interstitial H in non-crystalline In-Ga oxide of metal ratio In:Ga = 1:5, independent structural model 2 with 180 atoms by r2SCAN + transition-state theory (remark: a learned potential made the glass; not checked against measurements) -> ratio of proton to deuteron diffusion coefficients at 100 °C 1.1, ratio of proton to deuteron diffusion coefficients at 200 °C 1.1, ratio of proton to deuteron diffusion coefficients at 300 °C 1.2, ratio of proton to deuteron diffusion coefficients at 400 °C 1.2
interstitial hydrogen in amorphous indium gallium zinc oxide (In:Ga:Zn = 4:2:3), independent structural model 1 with 168 atoms by r2SCAN + transition-state theory (remark: a learned potential made the glass; not checked against measurements) -> ratio of proton to deuteron diffusion coefficients at 100 °C 2.6, ratio of proton to deuteron diffusion coefficients at 200 °C 1.9, ratio of proton to deuteron diffusion coefficients at 300 °C 1.6, ratio of proton to deuteron diffusion coefficients at 400 °C 1.5
interstitial hydrogen in amorphous indium gallium zinc oxide (In:Ga:Zn = 1:3:6), independent structural model 6 with 154 atoms by r2SCAN + transition-state theory (remark: a learned potential made the glass; not checked against measurements) -> ratio of proton to deuteron diffusion coefficients at 100 °C 2.3, ratio of proton to deuteron diffusion coefficients at 200 °C 1.8, ratio of proton to deuteron diffusion coefficients at 300 °C 1.6, ratio of proton to deuteron diffusion coefficients at 400 °C 1.5
interstitial hydrogen in amorphous indium gallium zinc oxide (In:Ga:Zn = 2:2:1), independent structural model 5 with 168 atoms by r2SCAN + transition-state theory (remark: a learned potential made the glass; not checked against measurements) -> ratio of proton to deuteron diffusion coefficients at 100 °C 6.2, ratio of proton to deuteron diffusion coefficients at 200 °C 3.4, ratio of proton to deuteron diffusion coefficients at 300 °C 2.4, ratio of proton to deuteron diffusion coefficients at 400 °C 2.0
interstitial hydrogen in amorphous Ga2O3, independent structural model 5 with 180 atoms by r2SCAN + transition-state theory (remark: a learned potential made the glass; not checked against measurements) -> ratio of proton to deuteron diffusion coefficients at 100 °C 1.8, ratio of proton to deuteron diffusion coefficients at 200 °C 1.5, ratio of proton to deuteron diffusion coefficients at 300 °C 1.5, ratio of proton to deuteron diffusion coefficients at 400 °C 1.4
interstitial H in non-crystalline In-Ga oxide of metal ratio In:Ga = 1:1, independent structural model 7 with 180 atoms by r2SCAN + transition-state theory (remark: a learned potential made the glass; not checked against measurements) -> ratio of proton to deuteron diffusion coefficients at 100 °C 2.7, ratio of proton to deuteron diffusion coefficients at 200 °C 2.0, ratio of proton to deuteron diffusion coefficients at 300 °C 1.7, ratio of proton to deuteron diffusion coefficients at 400 °C 1.6
interstitial hydrogen in amorphous indium gallium zinc oxide (In:Ga:Zn = 1:4:1), independent structural model 5 with 174 atoms by r2SCAN + transition-state theory (remark: a learned potential made the glass; not checked against measurements) -> ratio of proton to deuteron diffusion coefficients at 100 °C 1.3, ratio of proton to deuteron diffusion coefficients at 200 °C 1.3, ratio of proton to deuteron diffusion coefficients at 300 °C 1.3, ratio of proton to deuteron diffusion coefficients at 400 °C 1.3
interstitial hydrogen in amorphous indium gallium zinc oxide (In:Ga:Zn = 3:1:1), independent structural model 2 with 168 atoms by r2SCAN + transition-state theory (remark: a learned potential made the glass; not checked against measurements) -> ratio of proton to deuteron diffusion coefficients at 100 °C 3.0, ratio of proton to deuteron diffusion coefficients at 200 °C 2.3, ratio of proton to deuteron diffusion coefficients at 300 °C 1.9, ratio of proton to deuteron diffusion coefficients at 400 °C 1.8